First-principles data

According to r²SCAN, a Ta dopant on a Zr site (TaZr) (site 1 of 2) in Zr3In [I4/mmm, tetragonal] (1 in every 27 substituted) has a N(E) within ~0.4 eV of E_F of 0.894 states/eV per atom.
According to SCAN, In substituting for Sn in CdSnS2 [P4/mmm] (1 in 8) has a N(E) within ~0.4 eV of E_F of 0.149 states/eV per atom.